Computed values

crystal; system; theory; remark; result
N2H4 on Mo(321) with 12.6 preadsorbed NH per nm²; 1.11 nm² cell; rev-vdW-DF2; -; "net atoms-in-molecules (AIM) charge of the adsorbate -0.05 e; work function change upon adsorption, ΔΦ -0.79 eV; highest harmonic wavenumber of the adsorbate 3367 cm^-1"
Al(CH3CH(CH2)CH3)F adsorbed on Al-terminated Ni2Al3(10-11); -; rev-vdW-DF2; -; "net atoms-in-molecules (AIM) charge of the adsorbate -0.52 e; work function change upon adsorption at one adsorbate per 1.21 nm² 0.02 eV; highest harmonic wavenumber of the adsorbate 3000 cm^-1"
Cl adatom on Ni/Si-terminated NiSi(111) with 5.2 CH3 per nm² preadsorbed; 1.16 nm² cell; rev-vdW-DF2; -; "net atoms-in-molecules (AIM) charge of the adsorbate -0.61 e; work function change upon adsorption, ΔΦ 0.18 eV; highest harmonic wavenumber of the adsorbate 202 cm^-1"
SiH3CH3 adsorbed on Si-terminated TaSi2(10-12) precovered with 6.5 I per nm²; 1.53 nm² cell; rev-vdW-DF2; "the surface itself rearranges; an adsorbed state may be short-lived"; "net atoms-in-molecules (AIM) charge of the adsorbate -0.02 e; work function change upon adsorption, ΔΦ 0.01 eV; highest harmonic wavenumber of the adsorbate 3023 cm^-1"
Si2Cl6 adsorbed on the Si-terminated CoSi2(111) surface precovered with 16.1 Si atoms/nm²; 1.12 nm² cell; rev-vdW-DF2; -; "net atoms-in-molecules (AIM) charge of the adsorbate -0.08 e; work function change upon adsorption, ΔΦ -0.12 eV; highest harmonic wavenumber of the adsorbate 582 cm^-1"
EtOH adsorbed on GaAs(100)-(2×2), ending in As dimers with one H each; coverage 0.78 per nm², intact; r2SCAN+rVV10; -; "net QTAIM charge of the adsorbate -0.04 e; vacuum level shift ΔE_vac due to adsorption -0.31 eV"
SiMe3Cl adsorbed on Si(111), with one F on each top Si atom; coverage 0.87 per nm², intact; r2SCAN+rVV10; an idealized termination; "net QTAIM charge of the adsorbate 0.03 e; vacuum level shift ΔE_vac due to adsorption -0.36 eV"
Hf(N(CH3)2)2CpN adsorbed on Hf/N-terminated HfN(100); -; rev-vdW-DF2; -; "net atoms-in-molecules (AIM) charge of the adsorbate -1.33 e; work function change upon adsorption at one adsorbate per 1.54 nm² 0.38 eV; highest harmonic wavenumber of the adsorbate 3169 cm^-1"
CH2OH on θ-CuAl2(101), Al/Cu termination; -; rev-vdW-DF2; -; "net atoms-in-molecules (AIM) charge of the adsorbate -0.83 e; work function change upon adsorption at one adsorbate per 1.41 nm² -0.31 eV; highest harmonic wavenumber of the adsorbate 3422 cm^-1"
Ir(CH2CHCHCH2)Cp adsorbed on Ir(111) precovered with 5.6 NH per nm²; 1.61 nm² cell; rev-vdW-DF2; "the layer has a lower arrangement that the search missed; the search may have missed a lower arrangement of the layer"; "net atoms-in-molecules (AIM) charge of the adsorbate 0.03 e; work function change upon adsorption, ΔΦ -0.25 eV; highest harmonic wavenumber of the adsorbate 3153 cm^-1"
cyclo[C(CH2CH3)CH2CH2CH2CH2] adsorbed on Al-terminated NiAl(100); -; rev-vdW-DF2; -; "net atoms-in-molecules (AIM) charge of the adsorbate -0.84 e; work function change upon adsorption at one adsorbate per 1.0 nm² -0.45 eV; highest harmonic wavenumber of the adsorbate 3002 cm^-1"
dicarbonyl(cyclopentadienyl)cobalt adsorbed on bare copper (100); coverage 0.99 per nm², intact; r2SCAN+rVV10; partly dissociated, with a bond stretched by over 18%; "net QTAIM charge of the adsorbate -0.85 e; adsorption-induced work function change -0.13 eV"
H* on Al-terminated Al3Ti(110) pre-covered with 21.4 H nm⁻²; 1.4 nm² cell; rev-vdW-DF2; the surface itself rearranges; "net atoms-in-molecules (AIM) charge of the adsorbate -0.68 e; work function change upon adsorption, ΔΦ 0.27 eV; highest harmonic wavenumber of the adsorbate 1791 cm^-1"
SiH3 adsorbed on Ni-terminated δ-Ni2Si(100) (axes b < a < c) precovered with 2.9 PF3 per nm²; 1.05 nm² cell; rev-vdW-DF2; the layer rearranges into a higher form than its reference, and a lower one may exist; "net atoms-in-molecules (AIM) charge of the adsorbate 0.16 e; work function change upon adsorption, ΔΦ -0.10 eV; highest harmonic wavenumber of the adsorbate 2160 cm^-1"
GaN(0001) with OH on three of every four top Ga atoms and H2O on the fourth, with adsorbed AsH3; coverage 0.95 per nm², intact; r2SCAN+rVV10; "the slab has an unscreened polarization field; the surface is metastable, as it has a lower form"; "net QTAIM charge of the adsorbate 0.02 e; vacuum level shift ΔE_vac due to adsorption -0.03 eV"
Ti(OiPr)4 adsorbed on bare TiN(111), ending in Ti; coverage 0.68 per nm², intact; r2SCAN+rVV10; "may include a change of the slab's magnetic state; the slab's magnetism is unchecked; the slab's magnetism is probably much exaggerated; at best metastable, as a reacted form is lower in r2SCAN+rVV10"; "net QTAIM charge of the adsorbate -1.87 e; adsorption-induced work function change -1.79 eV; magnitude of the net Hirshfeld spin moment on the adsorbate 0.10 Bohr magnetons"